DFT results

Compound  Space group  System  Method  Remark  Formation energy [eV]
monoclinic Ge2Si3C2  Cm, monoclinic  neutral missing Ge atom (VGe) (site 3 of 4), relative to the pure elements, supercell of 42 atoms  PBEsol  -  4.28
trigonal LuAuAl  P31m, trigonal  neutral missing Lu atom (VLu), relative to the pure elements, supercell of 27 atoms  HSE06  doubtful: it includes the strain energy of another functional's geometry  3.42
orthorhombic Nb4Mn3Fe  Pmmm, orthorhombic  neutral interstitial H atom (H(i)), relative to the pure elements, supercell of 32 atoms  PBEsol  -  -0.04
Ga6Al2P3As5  Pm  neutral Ga-on-Al antisite (site 1 of 2), 32-atom cell, from the pure elements  r2SCAN+D3(BJ)  -  0.32
rhombohedral Pd5Sn  R32, rhombohedral  neutral interstitial H atom (H(i)), 24-atom cell, Sn-rich growth conditions  r2SCAN+rVV10  -  -0.04
trigonal LaIrSbO6  P312, trigonal  neutral interstitial F atom (F(i)), relative to the pure elements, supercell of 27 atoms  r2SCAN  -  -1.67
ScFe5Ga7  Cm  neutral Fe vacancy (next to 3 Fe and 7 Ga), 26-atom cell, from the pure elements  HSE06  doubtful: it includes the strain energy of another functional's geometry  1.09
stannite Cu2CdGeS4  -  neutral missing Cd atom (VCd), relative to the pure elements, supercell of 32 atoms  r2SCAN  -  2.21
trigonal AgCuF6  P312, trigonal  neutral interstitial O atom (O(i)), relative to the pure elements, supercell of 24 atoms  PBEsol  -  1.87
rhombohedral Al5PAs2Sb2  R3m, rhombohedral  neutral missing Al atom (VAl) (site 1 of 5), relative to the pure elements, supercell of 40 atoms  r2SCAN+D3(BJ)  doubtful  3.47
monoclinic LaScAl4  C2/m, monoclinic  neutral missing Sc atom (VSc), relative to the pure elements, supercell of 36 atoms  SG4  doubtful: it includes the strain energy of another functional's geometry  1.86
monoclinic MgIrO4  P21/c, monoclinic  neutral Mg on the Ir site (MgIr), relative to the pure elements, supercell of 24 atoms  r2SCAN  -  0.12